Computed values

crystal  symmetry  system  theory  remark  result
HfFeB4  Cmmm  (110) surface, 11.1 Å film  WC  doubtful: it includes the strain energy of another functional's geometry  surface energy σ 3.57 J/m2
Fe6Ge2P  P-62m, no. 189  V_Fe× (13-fold site), 27-atom cell, μi = μi(pure element)  r2SCAN  doubtful: it includes the strain energy of another functional's geometry  formation energy 0.15 eV
InGaSeTe  P63mc, no. 186  free-standing 2D crystal, 1 monolayer  PET-MAD-S 1.6+D3(BJ) (machine-learned potential)  -  formation energy -0.48 eV per atom
TaMo3S7Se  P3m1  neutral Se vacancy, 48-atom cell  r2SCAN+D3(BJ)  -  mean outward relaxation of the nearest neighbours around the defect -0.045 Å; displacement d_max of the most displaced host atom 0.049 Å
LaNiGe  P63/mmc, no. 194  V_Ni×, 24-site supercell  OFR2  -  DOS within ~0.4 eV of EF 0.900 states/eV per atom
TiNb2Al9  Fmmm  neutral O interstitial, 36-atom cell  r2SCAN  -  displacement d_max of the most displaced host atom 0.232 Å
La5Pb3S  P63/mcm, no. 193  Sb_Pb, site fraction 1/12  HSEsol  -  DOS within ~0.4 eV of EF 0.532 states/eV per atom
MgZnPbSnTe4  P2/m, no. 10  -  PBEsol  -  formation energy -0.38 eV per atom
CoCuCr2O8  C2/m, no. 12  -  MACE-MPA-0 (machine-learned potential)  doubtful: the cell and its end members may not have kept one structure  enthalpy of mixing ΔH_mix from the Cmcm end members CuCrO4 and CoCrO4 0.694 meV atom⁻¹
Mn2Fe3  C2/m, no. 12  -  PET-OMat-S (machine-learned potential)  without LO-TO splitting  maximum zone-center phonon frequency (no LO-TO splitting) 300 cm^-1
SnGeIn4Se8  R3m  neutral In vacancy (6-fold site), 28-atom cell  HSE06  -  DOS within ~0.4 eV of EF 0.165 states/eV per atom
AlNbO4 (aluminium niobate)  P2/c, no. 13  (001) face, 12.2-Å-thick slab  r2SCAN  -  electron affinity (EA) 3.81 eV
beta-CoGa  -  Ta_Ga, site fraction 1/16  BEEF-vdW  doubtful: it includes the strain energy of another functional's geometry  substitutional energy -0.41 eV
HfSTe  -  sheet  rev-vdW-DF2  -  electron affinity (EA) 5.02 eV
CaCoGa4  P21/m, no. 11  V_Ca×, 24-site supercell  HSE06  -  DOS within ~0.4 eV of EF 0.436 states/eV per atom
Ta5VSn2  P-4m2, no. 115  Hf_V, site fraction 1/4  LDA  -  DOS within ~0.4 eV of EF 1.083 states/eV per atom
Mn3Ge2  R-3m, no. 166  (10-11) face, 12.6-Å-thick slab  r2SCAN  -  net magnetization 1.78 Bohr magnetons per atom
LaLu3Co2Sn5  Cm, no. 8  -  HSE06  -  mean atomic volume 23.0 Å^3/atom
gamma-palladium chloride  P21/c, no. 14  free-standing 2D crystal, 2L  rVV10  -  cleavage energy 0.35 J/m2
In7N2PAs4  Imm2, no. 44  P_i×, 28-site supercell  GAM  -  total spin moment ms of the cell 0.907 μ_B; max. atomic spin moment ms 0.243 μ_B
W3RuIr2  P4/mmm, no. 123  (110) face, 7.8-Å-thick slab  PBEsol  -  DOS within ~0.2 eV of EF 1.044 states/eV per atom
Rb2LiTiCl6  P-3m1, no. 164  (10-10) face, 6.0-Å-thick slab  PBEsol  -  max. atomic spin moment ms 0.818 μ_B
TaTe4  C2/c  Co substituting for Ta, 1 in 6  PBEsol  -  substitutional energy 2.31 eV
In2S3 (indium(III) sulfide)  R-3c, no. 167  Si_In, site fraction 1/12  r2SCAN  -  unit cell dimension a 6.551 Å; unit cell dimension c 17.73 Å; doped-site bond distance d_avg, averaged over the 6 nearest neighbours 2.433 Å; lattice volume change on a per-atom basis -1.514 %
CaRu2GeAs  I4mm, no. 107  -  PBEsol  -  bulk modulus 121 GPa
PdAgF4  C2/m, no. 12  (100) face, 3.6-Å-thick slab  HSE06  -  DOS within ~0.2 eV of EF 0.114 states/eV per atom
BaSrZr2O6  I-42m  (100) surface, 8.7 Å film  PBEsol  -  E_vac − E_VBM 5.81 eV
Fe2Ge  -  (110) film, about 11 Å thick  HISS  -  theoretical VBM–CBM gap 0.00 eV
Y3RuAl3Sn2  P-62m, no. 189  (10-10) face, 12.4-Å-thick slab  HSE03  -  theoretical VBM–CBM gap 0.00 eV
Sr2Cu4GeAs3  C222, no. 21  -  r2SCAN+SOC  -  DOS within ~0.4 eV of EF 0.304 states/eV per atom
Ti5Ru3  P4/mmm, no. 123  (110) face, 10.8-Å-thick slab  LDA  -  workfunction 4.11 eV
PuCu2Si2  I4/mmm, no. 139  (100) face, 3.9-Å-thick slab  LDA  not the ground state  workfunction 4.29 eV